compound	space group	system	functional	remark	result
H elimination from adsorbed CH2CHCH2 to adsorbed CH2CHCH on Si-terminated RhSi(011) (MnP-type, lattice axes b < a < c) carrying 6.3 Cl/nm²	-	1.58 nm² cell	harmonic transition-state theory on optB88-vdW//rev-vdW-DF2	the same calculation in rev-vdW-DF2 missed its lab check on clean surfaces' barriers; the barrier may be too low, as DFT didn't follow the whole path	log10 k_f(200 °C) in s⁻¹ 2.8; log10 k_f(300 °C) in s⁻¹ 4.7; log10 k_f(400 °C) in s⁻¹ 6.0; log10 of the reverse rate constant in s⁻¹ at 300 °C, per site at unit coverages 3.6
vanadium aluminum carbide	P6_3/mmc	vacancy-mediated migration of magnesium, on Al's site, paired with a vacancy of Al	DFT-r2SCAN	not checked against measurements	solute–vacancy binding enthalpy at 0 K (positive when the pair is bound) -0.05 eV
ordered In0.5Al0.5P	P-4m2	calcium-for-indium substitution (Ca_In)	DFT-HSE06	not checked against measurements	ZPL of the conduction-band-to-defect transition (initial charge state 0) 2.03 eV; reorganisation energy λ for electron capture by a centre of charge 0 0.32 eV; mean phonon energy E_ph for capture of an electron by the 0 charge state 31 meV; lower bound on the Huang–Rhys factor S for electron capture in charge state 0 10.3; classical barrier height E_b for radiationless electron capture at defect charge 0 2.32 eV; luminescence band maximum for radiative capture of an electron by the defect with charge 0 1.72 eV
TiTaN2	I4_1/amd	diffusion of nitrogen-site gallium via nitrogen vacancies, an ordered alloy	optB86b-vdW on r2SCAN geometries	the same calculation in r2SCAN missed its lab check; diffusion in real samples may be far faster	diffusion activation energy at the equilibrium vacancy concentration, N2 reference 4.57 eV
reaction HfCl4(g) + 3/2 (CH3)3CNH2(g) → HfN(s) + CH3C(CH2)CH3(g) + 1/2 CH3C(CH3)NH(g) + 1/4 C2H4(g) + 4 HCl(g)	-	-	optB88-vdW//rev-vdW-DF2	this method missed its lab check, putting depositions too far uphill	electronic energy of reaction 4.36 eV; reaction free energy at 200 °C with each gas at 1 bar 1.72 eV; reaction free energy at 300 °C with each gas at 1 bar 1.27 eV; reaction free energy at 400 °C with each gas at 1 bar 0.83 eV
Sc-doped monoclinic ZrO2 (P21/c) with Sc on 12.5% of cation sites and charge-compensating vacancies on 3.12% of O sites	-	clamped to the polar phase's (001) plane at -2% biaxial strain, in its own lowest orientation, one quasi-random Zr28Sc4O62 cell	r2SCAN+rVV10	-	mean Bader net atomic charge on scandium 2.10 e; mean Bader net atomic charge on zirconium 2.67 e; mean Bader net atomic charge on oxygen -1.34 e
Si2H6 on Co/Si-terminated CoSi(100) with preadsorbed Cp (1.9 nm⁻²)	-	1.56 nm² cell	rev-vdW-DF2	it may split as it lands	shortest Si–Co bond length between adsorbate and surface 2.27 Å; shortest bond between an Si atom of the adsorbate and an Si atom of the surface 2.51 Å; shortest H–Co bond length between adsorbate and surface 1.53 Å; r_max(Si–H), adsorbate-internal bonds 1.80 Å; Si-Si bond length of the adsorbed species 2.53 Å
amorphous In-Ga-Zn oxide (In:Ga:Zn = 5:1:6)	-	O atom (bonded to 2 In and 2 Zn; 2.99 Å from the defect) at an O vacancy (charge 0; the missing O was bonded to 3 In and 1 Zn; nearest metals Zn at 1.6 Å, In at 2.1 Å, In at 2.3 Å, In at 2.8 Å and In at 2.9 Å)	DFT-r2SCAN	not checked against measurements; a learned potential made the glass; with the core hole its sign may differ	initial-state chemical shift of the O 1s binding energy from its mean in the defect-free film -0.33 eV; initial-state O 1s core-level binding energy shift relative to the same atom in the defect-free structure -0.18 eV
reaction Cu(iPr-amd)* → Cu* + iPr-amd* on Al/Cu-terminated θ-CuAl2(101)	-	iPr-amd: N,N'-diisopropylacetamidinate	harmonic transition-state theory on RPBE//rev-vdW-DF2	the saddle has no imaginary mode on a rigid slab	log10 k_f(200 °C) in s⁻¹ 8.4; log10 k_f(300 °C) in s⁻¹ 9.1; log10 k_f(400 °C) in s⁻¹ 9.7; log10 of the reverse rate constant in s⁻¹ at 300 °C, per site at unit coverages 7.2; log10 of the reaction probability per gas-surface collision at 300 °C 0.0
an O vacancy holding one H in amorphous In-Ta oxide (In:Ta = 5:1)	-	mean over sites, Fermi level at the conduction band minimum, against ½O2 and ½H2	DFT-HSE06	a learned potential made the glass; not checked against measurements; single trapped electrons weren't searched, and may be lower in hybrids; at some sites another trap is over 1 eV lower	energy required to form the defect in charge state -1 4.59 eV
aqueous-solution reaction CH3C(O)OOH + Si(OH)3(Si(GeH3)3) ⇌ CH3COOH + Si(OH)3(OSi(GeH3)3), read left to right	-	undissociated molecules at 1 mol/L in pure water, no explicit solvent	ωB97M-V/C-PCM//B3LYP-D4	checked against only a few measurements	ΔG of reaction (25 °C) -515.6 kJ/mol
argutite (germanium oxide)	-	technetium-for-germanium substitution (Tc_Ge), charge -1, spin 1, about D2h symmetry, nucleus: O with 3 Ge at 1.85 to 1.93 Å, 3.47 Å from the atom with the most spin, mean of 4 alike	DD-PBE0 on HSE06 geometries	-	isotropic ¹⁷O hyperfine constant A_iso -0.72 MHz; axial component of the ¹⁷O hyperfine tensor, (A∥ − A_iso)/2 -0.27 MHz; ¹⁷O quadrupole coupling constant 7.95 MHz; Voronoi spin population of the atom 0.000 electrons
a-InGaZnO4 surface at a coverage of 6.9 OH/nm²	-	band of the Ga-C stretch of CH3 bonded to Ga (one mode per cell) at the reacting site after the step O-GaMe2* + H2O → O-GaMe(OH)* + CH4 (earlier: GaMe3 binds at O-H and loses Me as CH4), 1.2 nm² cell	rev-vdW-DF2	not checked against measurements; one small patch, and a learned potential made the glass; the product may have lower forms	surface-normal component of the infrared intensity per cell 16 km/mol
oxygen-vacancy–chlorine complex near the interface of SiO2-capped polar GaN	-	0.7 Å into the amorphous SiO2 from interface 1, the Ga face, (0001), of GaN against SiO2	HISS	one site in one model; includes a wider rearrangement of the stack; not checked against measurements	energy released on binding a free Cl atom, with the defect in charge state -1 both before and after 3.93 eV; BE w.r.t. free Cl atom (positive = bound, E_F at GaN CB edge) 3.93 eV
w-aluminum nitride	-	nitrogen–aluminum divacancy (v_N–v_Al), net spin 0 μB at charge 0 and 1 μB at charge -1	HSE06 + one-dimensional multiphonon theory	a lower electronic state was found; depends on where the coupling is taken; such values missed their lab check badly, and real capture can be far faster	direct nonradiative multiphonon electron capture cross section at T = 300 K, initial charge state 0 4.2e-20 cm²; direct nonradiative multiphonon electron capture cross section at T = 150 K, initial charge state 0 6.6e-21 cm²; direct nonradiative multiphonon electron capture cross section at T = 450 K, initial charge state 0 2.8e-19 cm²; electron trapping coefficient at 300 K via direct multiphonon emission, trap charge state 0 prior to capture 9e-13 cm³/s; E_a of the electron capture cross section around 300 K, defect initially in charge state 0 0.10 eV
clean Al(111) surface	-	surface Al atom (bonded to 2 Al, and to 3 F and Cl of the adsorbate; 1.9 Å above the adsorbate-free surface's top heavy atom) beside reacted ClF3 (split into Cl (on Al) and 3 × F (on Al)), coverage 0.91 per nm²	r2SCAN on r2SCAN+rVV10 geometries	other products may be lower	ground-state q_Bader(Al) 2.17 e; Bader charge on core-ionised Al, counting the hole's positive charge 1.71 e
a-InGaZnO (In:Ga:Zn = 4:2:3)	-	Zn atom (neighbours O at 1.88, 1.90, 2.14 and 2.16 Å; nearest metal Ga at 2.85 Å; 5.14 Å from the defect) at an O vacancy holding one H (charge 0; as H on metal; the missing O was bonded to 3 In; nearest metals In at 2.1 Å, In at 2.2 Å, In at 2.3 Å, Ga at 3.0 Å and Zn at 3.4 Å)	LAK on r2SCAN geometries	not checked against measurements; a learned potential made the glass; it may ionize in a larger cell; the isotropic part lacks core polarization; this form is never the stable one in HSE06	A_iso(⁶⁷Zn) 8.2 MHz; smallest-magnitude ⁶⁷Zn A-tensor principal component 6.6 MHz; intermediate-magnitude principal value of the ⁶⁷Zn hyperfine tensor 7.6 MHz; principal value of A(⁶⁷Zn) with the largest magnitude 10.3 MHz
slab model of the orthorhombic Pca21 HfO2 (111) surface (free-standing, 10 cation layers)	-	polar axis c, with 1 × (F⁻ added on the positive face and O replaced by F on the negative face) per 45 Å² cell	r2SCAN+rVV10	the same calculation in HSE06 missed its lab check; the k-mesh can miss a band edge	bulk-based ionization potential (IP) of the positive polar face 8.11 eV; bulk-referenced IP on the negative side of the polarization 7.12 eV
Ta	Im-3m	interstitial F at the 1/2⟨111⟩ screw dislocation, Burgers vector 1/2⟨111⟩, line along ⟨111⟩, one defect per 8.5 Å of line	DFT-PBEsol	-	bulk value of the shortest F bond length 2.05 Å; Löwdin charge of F in the bulk -0.28 e
amorphous Ga-Zn oxide (Ga:Zn = 1:1)	-	Ga atom (bonded to 4 O at 1.86 to 1.92 Å), defect-free, quenched sample 6	r2SCAN with semicore states	such values missed their lab check; a learned potential made the glass	nuclear quadrupole coupling constant C_Q of ⁷¹Ga -17.5 MHz
interstitial hydrogen near the interface between amorphous Al2O3 and monolayer WSe2	-	0.4 Å into the monolayer WSe2 from interface 2, bonded to 1 O at charge +1, bonded to 1 Al at charge -1	HSE06+D3(BJ)	one site in one model; shallow levels aren't counted; includes a wider rearrangement of the stack; its depth differs with its charge	energetically favored charge state with E_F at the top of the valence band of monolayer WSe2 1 e; energetically favored charge state for a Fermi energy at the bottom of the conduction band of single-layer WSe2 -1 e
ditantalum nitride	P-31m	vacancy-mediated migration of iron, on Ta's site, paired with a vacancy of Ta	DFT-r2SCAN	-	QTAIM (Bader) net atomic charge of Fe at the saddle point 0.32 e; m_Fe at the TS 2.57 Bohr magnetons; transition-state relaxation volume -5.9 Å^3; minimum Fe-N distance at the transition state 2.09 Å; minimum Fe-Ta distance at the transition state 2.53 Å
interstitial hydrogen near the interface between SiO2 and Ge(001)	-	7.2 Å into the Ge from interface 2, bonded to 2 Ge at charge +1, bonded to 1 Ge at charge -1	DFT-HSE06	one site in one model; this method missed its lab check	thermodynamic transition level ε(+1/-1) relative to the Ge valence band maximum 0.36 eV; trap level depth E_c − E_t for the +1/-1 transition, relative to E_c of germanium 0.30 eV; thermodynamic transition level ε(+1/-1) relative to the valence band maximum of amorphous SiO2 4.11 eV; (+1/-1) charge transition level below the CBM of amorphous SiO2 3.36 eV
gaseous AlMe2(iBu)	-	name: isobutyldimethylaluminium	binary-encounter-Bethe (BEB) theory on G0W0 levels//ωB97X-D3(BJ)	not checked against measurements	electron energy E_max at peak ionization cross section 68 eV